At the r2SCAN level, Ba3Ge5 (space group Cmcm) shows a bulk modulus of 39 GPa.
At the r²SCAN+D4 level, Ga2SeS (space group Pnma) shows a bulk modulus of 32 GPa.
According to r2SCAN, NaHf3N4 (space group C2/m) has a bulk modulus of 217 GPa.
At the r2SCAN level, Ti10Ga3As3 (space group P-62m) shows a bulk modulus of 137 GPa.
At the r2SCAN level, Li2Ni3Zn4 (space group P-3m1) shows a bulk modulus of 113 GPa.
At the r²SCAN+U level, Y7HgMn8Te8O48 (space group P1) shows a bulk modulus of 147 GPa.
At the r²SCAN+rVV10 level, Pb4Sn11MoTe16 (space group I4/mmm) shows a bulk modulus of 39 GPa.
At the r2SCAN level, Ti47MoIn16 (space group Cm) shows a bulk modulus of 103 GPa.
According to r2SCAN, ScTi2VC3N (space group Amm2) has a bulk modulus of 257 GPa.
At the r2SCAN level, LiSr2NH2 (space group Pnma) shows a bulk modulus of 35 GPa.
At the r²SCAN+U level, Mn2VO5 (space group C2/c) shows a bulk modulus of 113 GPa.
According to r2SCAN, ScMgMo (space group P4/nmm) has a bulk modulus of 74 GPa.